{"compound": "Rb2NaLiZn2Se4", "space_group": "C222", "method": "GW (G₀W₀@PBEsol)", "theoretical band gap [eV]": 2.76}
{"compound": "Ta5Fe", "space_group": "P4/mmm, tetragonal", "system": "-2.4% biaxial strain in the (100) plane", "method": "PBEsol+DMFT", "largest lasting moment of a d shell in the paramagnet [μB]": 0.431, "largest instantaneous moment of a d shell [μB]": 1.823, "mass enhancement of the quasiparticles": 1.161}
{"compound": "Ba2N2H", "space_group": "C2/c", "system": "+2% biaxial strain in the (001) plane, other dimensions held", "method": "HSE06", "theoretical band gap [eV]": 0.00}
{"compound": "La2FeAlO6", "space_group": "I4/m", "system": "+3% biaxial strain in the (001) plane, other dimensions held", "method": "SevenNet-0 (machine-learned potential)", "remark": "not the ground state; without LO-TO splitting", "highest zone-center phonon [cm-1]": 652}
{"compound": "Na2Mg2SbP", "space_group": "P4mm", "system": "1 + 1 superlattice", "method": "PET-OMat-S (machine-learned potential)", "elastic Debye temperature [K]": 294.8}
{"compound": "Ga4PN3", "space_group": "P6_3mc, hexagonal", "method": "HSE06", "theoretical band gap [eV]": 1.94}
{"compound": "Nb2PtAl3", "space_group": "Cmmm, orthorhombic", "method": "PBEsol", "elastic Debye temperature [K]": 415.3}
{"compound": "GaAsSiTe", "space_group": "P3m1, trigonal", "method": "r2SCAN+D3(BJ)", "hole mass (harmonic mean over directions) [m_e]": 0.213}
{"compound": "Ca6PtAg", "space_group": "Amm2, orthorhombic", "system": "+0.75% uniaxial strain along [010]", "method": "PET-OMAD-S (machine-learned potential)", "lowest optical phonon at the zone centre (negative if imaginary) [cm⁻¹]": 54.67}
{"compound": "ordered Mg0.5Hg0.5Se0.5Te0.5", "space_group": "R3m, rhombohedral", "method": "r2SCAN", "remark": "doubtful: two programs disagree under PBEsol", "mean lattice thermal conductivity at 300 K [W/(m K)]": 2.048, "lattice thermal conductivity across the c axis at 300 K [W/(m K)]": 2.401, "mean lattice thermal conductivity at 300 K with a single isotope of each element [W/(m K)]": 2.079}
{"compound": "B2 caesium iodide", "method": "TPSS", "theoretical band gap [eV]": 4.11, "experimental value": "band gap = 6.3 eV (B2 (CsCl-type))"}
{"compound": "Hf3NbCN3", "space_group": "Pmmm, orthorhombic", "method": "HSE06", "lowest optical phonon at the zone centre (negative if imaginary) [cm⁻¹]": 99.13}
{"compound": "Ba2MgF6", "space_group": "I4/mmm, tetragonal", "method": "PBEsol", "formation energy [eV/atom]": -3.77}
{"compound": "lanthanum dititanate", "space_group": "C2/m, monoclinic", "method": "evGW0@r2SCAN", "theoretical band gap [eV]": 6.33, "experimental value": "La2Ti2O7 (monoclinic perovskite, P21): band gap = 3.8 eV"}
{"compound": "Na2SiSeO6", "space_group": "R3, rhombohedral", "method": "r2SCAN+D3(BJ)", "volume [Å³/atom]": 10.4}
{"compound": "Ba2CaAu", "space_group": "P4/mmm, tetragonal", "method": "r2SCAN+SOC", "formation energy [eV/atom]": -0.39}
{"compound": "KAgC2", "space_group": "P4/mmm", "system": "-2.25% biaxial strain in the (110) plane, other dimensions held", "method": "HISS", "theoretical band gap [eV]": 3.60}
{"compound": "NaNCO", "space_group": "Cmcm, orthorhombic", "method": "rVV10", "remark": "without LO-TO splitting", "highest zone-center phonon [cm-1]": 2154}
{"compound": "CdSbO2Cl", "space_group": "P2_1/m, monoclinic", "method": "PBEsol+D3(BJ)", "electron effective mass [m_e]": 0.76}
{"compound": "TaPd2", "space_group": "Immm, orthorhombic", "system": "+2.4% biaxial strain in the (001) plane", "method": "r2SCAN", "remark": "without LO-TO splitting", "highest zone-center phonon [cm-1]": 206}
{"compound": "ordered AlP0.5Sb0.5", "space_group": "R3m, rhombohedral", "system": "at 2 GPa", "method": "r2SCAN", "lowest optical phonon at the zone centre (negative if imaginary) [cm⁻¹]": 44.60, "mean lattice thermal conductivity at 300 K [W/(m K)]": 25.47, "lattice thermal conductivity across the c axis at 300 K [W/(m K)]": 31.05, "mean lattice thermal conductivity at 300 K with a single isotope of each element [W/(m K)]": 25.74}
{"compound": "Mg6HgS6Se", "space_group": "R3m", "method": "LDA", "electron effective mass [m_e]": 0.19}
{"compound": "Sr2Au3Ga", "space_group": "Pmm2, orthorhombic", "method": "HSE06", "density of states within about 0.4 eV of the Fermi level [states/eV per atom]": 0.455}
{"compound": "ordered In0.2Ga0.2Al0.6P", "space_group": "Imm2, orthorhombic", "method": "MACE-MPA-0+D3(BJ) (machine-learned potential)", "shear modulus (Hill average) [GPa]": 40.18, "Young's modulus (Hill average) [GPa]": 105.2, "Poisson's ratio (Hill average)": 0.309, "Vickers hardness (empirical estimate) [GPa]": 6.068, "longitudinal speed of sound in a polycrystal [km/s]": 6.659, "transverse speed of sound in a polycrystal [km/s]": 3.498}